Simulation summary

DFT-r2SCAN run on Ru (10-12) grain boundary with C at interstitial site 3 and substitutional S at the tight site finished: mean segregation energy ΔE_seg per point defect = -0.978 eV, boundary energy γ = -0.823 J m-2, excess volume V_ex = 0.988 angstrom, specific resistance = 0.7607 fΩ m²
a tunnelling model on r2SCAN (VASP, relaxed) run on Sb replacing Si in the amorphous layer at the Pt0.50Si0.50/Si interface (site 1, 4-fold Pt coordination, sample 2) finished: log₁₀ of the contact resistance-area product in Ω·cm² = -8.86
kinetic Monte Carlo on the mean of r2SCAN and BEEF-vdW run on oxygen on the Ir(111)-supported Pt monolayer following 300 L O2 exposure at 250 K finished: Θ(O) = 0.00 ML
HSE06 with spin–orbit coupling run on Al substituting for Ge in plane 1 at the interface of amorphous Ti0.50(Si,Ge)0.50 on Si0.5Ge0.5 (site 4, with 3 Ti, 2 Ge and 1 Si neighbors, sample 9) finished: segregation energy relative to the bulk = -0.714 eV, change in n-type Schottky barrier height = 0.185 eV
HSE06 (Psi4) run on SiF2 insertion into Cl3Si-Cl finished: well depth of the reactant complex = 1.15 kJ/mol, energy barrier of the insertion reaction = 64.72 kJ/mol, ΔE_r = -137.10 kJ/mol
PET-MAD (a learned potential) run on a Σ5(310) grain boundary in Cu with C in hole 1 finished: mean segregation energy ΔE_seg per point defect = -0.598 eV, excess volume V_ex = 0.434 angstrom
HSE06 (CP2K, on relaxed structures, arrangements: 3) run on phosphorus atom migrating along Si(III)-Si(III)-O at the interface of (001)-oriented silicon with SiO2 (model B, entry no. 2, Si-Si distance of 2.26 Å and Si-O-Si angle of 125 degrees) finished: defect formation energy relative to the atom in c-Si = 2.76 eV, reaction energy of the hop = 0.845 eV
PET-MAD (a learned potential) run on O/Tc(0001) system at an applied strain of +3% finished: adsorption energy of oxygen at a coverage of 1/4 ML = -4.91 eV, adsorption energy E_ads of the O added between 1/4 and 1/2 ML = -4.50 eV, energy of adsorption of additional oxygen from 1/2 up to 1 monolayer coverage = -4.07 eV, out-of-plane O vibration frequency at 1/4 monolayer = 510 1/cm
r2SCAN (our DFT code, on VASP's structure, spin orbit: False) run on sample 1 of the contact of amorphous Co0.50Si0.50 on silicon with Si replaced by In at plane 4, site 1 (4 Si neighbours) finished: segregation energy relative to the bulk = -0.512 eV, change in n-type Schottky barrier height = 0.056 eV
HSE06 with spin–orbit coupling run on sample 7 of the contact of amorphous Ti0.50Si0.50 on silicon with Si replaced by In at plane 3, site 1 (4 Si neighbours) finished: segregation energy relative to the bulk = -0.945 eV, change in n-type Schottky barrier height = 0.403 eV
LDA (CP2K, unrelaxed, basis: double-ζ polarised) run on Σ11(113) GB in Mo with interstitial O at site 1 finished: specific resistance = 0.985 fΩ m²
r2SCAN (our DFT code, relaxing) run on Cu Σ3(111) grain boundary with B substituted at the tight site finished: mean segregation energy ΔE_seg per point defect = -0.255 eV, boundary energy γ = -0.72 J m-2, excess volume V_ex = 1.16 angstrom, specific resistance = 0.5226 fΩ m²
PET-MAD (a learned potential, unrelaxed) run on Si-site Sn at the junction of amorphous Ni0.50Si0.50 with Si (sample no. 2, layer 2, site no. 4, local environment: 1 Ni, 4 Si) finished: segregation energy relative to the bulk = 0.32 eV
DFT-HSE06 run on Si migration along the O-Si⁴⁺-O path at the Si(001)/SiO2 interface under -0.1% strain (model B, around site 1, Si-O-Si angles 123° and 150°) finished: defect formation energy relative to the atom in c-Si = 4.01 eV, reaction energy of the hop = -1.20 eV, migration barrier = 0.116 eV
OrbMol (a learned potential, on PBE0 structures) run on reaction in which BCl inserts into the bond between H3Si and GeH3 finished: energy barrier of the insertion reaction = 52.45 kJ/mol, ΔE_r = -207.83 kJ/mol, attacker singlet/triplet gap = 203.64 kJ/mol
ωB97M-V (PySCF, def2-TZVPD) run on AlCl insertion into H3Ge-Cl finished: well depth of the reactant complex = 18.03 kJ/mol, ΔE_r = -164.03 kJ/mol